crystal & symmetry & functional & remark & result \\
\hline
Pr3CCl5 & C2/c & r2SCAN+rVV10 & - & electron density of states mass 5.6 m_e; effective density of conduction states at 300 K 3.4e+20 per cm³; distance to the next conduction band 0.00 eV; hole mass 10 m_e; hole density of states mass 8.2 m_e; effective density of valence states at 300 K 5.9e+20 per cm³ \\
Y2Ru5B4 & Fmmm & r2SCAN & - & nearest neighbours (Ru–B) 2.10 Å; nearest neighbours (Y–Ru) 3.02 Å \\
KDyO2 & R-3m & HSE06 & 4f levels left out & calculated band gap 5.53 eV \\
Na5GaSn2 & P21/m & r2SCAN & - & mean Bader charge (Na) 0.78 e; mean Bader charge (Ga) -0.65 e; mean Bader charge (Sn) -1.63 e \\
Sr2PtInO6 & P2_1/c & r2SCAN & - & plasma frequency 0.96 eV; rms Fermi velocity 0.92 ×10⁵ m/s; resistivity times mean free path 55.7 ×10⁻¹⁶ Ω m²; lowest plasma frequency 0.88 eV; highest plasma frequency 1.06 eV; resistivity times mean free path along best axis 46.0 ×10⁻¹⁶ Ω m² \\
RbLiHgF6 & P312 & r2SCAN & - & energy above hull 35 meV/atom; cohesive energy 2.87 eV/atom; density 4.32 g/cm³; formation energy with spin-orbit coupling -1.984 eV/atom \\
Sb2SeBr & R-3m & r2SCAN & - & r2SCAN gap without the coupling 0.14 eV \\
Sc2Te5O13 & P-1 & r2SCAN+rVV10 shifted to the HSE06 gap & - & refractive index at 589 nm (at 41° from c) 2.17; refractive index at 589 nm (at 41° from b) 2.21; refractive index at 589 nm (at 37° from a) 2.24 \\
YBi2O4Cl & P4/mmm & r2SCAN & - & electron density of states mass 0.30 m_e; effective density of conduction states at 300 K 4.1e+18 per cm³; distance to the next conduction band 2.28 eV; hole mass 1.1 m_e; hole density of states mass 2.0 m_e; effective density of valence states at 300 K 7e+19 per cm³ \\
Ca3SeF3 & R-3 & r2SCAN & - & bulk over shear modulus 1.69; longitudinal sound speed 5.70 km/s; transverse sound speed 3.28 km/s; mean sound speed 3.64 km/s; Debye temperature 405 K; minimum lattice thermal conductivity 0.95 W/(m K) \\
ordered Zr0.75Ti0.25Fe2 & R3m & r2SCAN & metallic, and in good metals electrons carry most of the heat & bulk over shear modulus 1.62; longitudinal sound speed 5.86 km/s; transverse sound speed 3.41 km/s; mean sound speed 3.79 km/s; Debye temperature 462 K; minimum lattice thermal conductivity 1.2 W/(m K) \\
C12H20O2 & P2_1 & r2SCAN+rVV10 shifted to the HSE06 gap & - & refractive index at 589 nm (along b) 1.64; refractive index at 589 nm (at 41° from a) 1.64; refractive index at 589 nm (at 32° from c) 1.69 \\
V(SO4)F3 & Pbcn & r2SCAN+rVV10 & - & electrons per atom (filled shells, V 3d) 2.7; band centre from the valence band top (filled shells, V 3d) -4.89 eV; electrons per atom (filled shells, S 3p) 1.3; band centre from the valence band top (filled shells, S 3p) -5.81 eV; electrons per atom (filled shells, O 2p) 4.7; band centre from the valence band top (filled shells, O 2p) -2.82 eV \\
Sc4CuAl3 & P4/mmm & r2SCAN & - & formation energy -0.42 eV/atom \\
ordered Rb0.75K0.25O2 & I-42m & r2SCAN & - & electrons per atom (filled shells, Rb 4p) 6.0; band centre from the valence band top (filled shells, Rb 4p) -10.57 eV; electrons per atom (filled shells, K 3p) 6.0; band centre from the valence band top (filled shells, K 3p) -13.74 eV; electrons per atom (filled shells, O 2p) 4.3; band centre from the valence band top (filled shells, O 2p) -4.34 eV \\
RhPd2Pt2 & C2/m & r2SCAN & - & sizes of spin moments (with spin-orbit coupling, Rh) 1.04 μB; sizes of spin moments (with spin-orbit coupling, Pd) 0.32 μB; sizes of spin moments (with spin-orbit coupling, Pt) 0.36 μB; net spin moment (with spin-orbit coupling) 2.31 μB per formula unit \\